DFT results

Formula; Space group; System; observed; Functional; Calculated band gap [eV]
MgTiO3; No. 99; at 10 GPa; MgTiO3 (geikielite, R-3) at ambient pressure: band gap = 3.7 eV; HSEsol; 4.3